## intermetallic FeIr [P-6m2], j: 1.05, double counting: fixed, bands: r2scan, kelvin: 600
r²SCAN+DMFT at 600 K with J = 1.05 eV and a fixed double counting, paramagnetic, with an assumed rate for phonons results
paramagnetic ρ_DMFT(600 K): 57 μΩ-cm
Seebeck coefficient S of the paramagnetic phase at T = 600 K from DMFT: -3 μV K⁻¹

## intermetallic MgTiIn2 [P4/mmm], gap: HSE06, wavelength: 365, period: 100, width: 30, height: 150
PBEsol, with independent particles results
optical constant n of the film at a wavelength of 365 nm: 3.35
film extinction coefficient at 365 nm: 3.49

## tantalum nitride Ta3N [P6_322], (11-22) facet
r²SCAN results
surface energy: 2.7 J/m^2

## intermetallic TmCo2Ga3 [Cmcm], (311) facet
r²SCAN results
surface energy: 1.5 J/m^2

## strontium bismuth oxide Sr5Bi3O12 [P-1]
r²SCAN results
lowest principal plasma energy: 0.32 eV
intermediate-to-maximum principal plasma frequency ratio: 0.55
solar absorptivity of a planar surface: 83 %
light transmittance τv of a layer of thickness 10 nm under daylight illumination: 75 %
plasmonic FOM (−Re ε/Im ε) at 633 nm: 0.00
reflectivity R(λ = 633 nm): 17 %

## barium tungsten oxide BaW4O12 [P6/mmm]
r²SCAN results
atomic volume: 14 Å³/atom

## BaCo2(PO4)2·H2O [C2]
HSE06, on the structure from r²SCAN+U results
optical permittivity ε_opt: 2.85

## hafnium titanium nitride HfTiN2 [P4/mmm]
Eliashberg theory (on r²SCAN's linear response, with PBEsol's spin-orbit correction) results
intrinsic coherence length ξ0 (r²SCAN, SOC-corrected where applicable): 31 nm
r2SCAN λ⟨ω²⟩ with spin-orbit correction where applied: 1093 meV²
α²F-weighted log-average phonon energy from r2SCAN, including any correction for SOC: 22.9 meV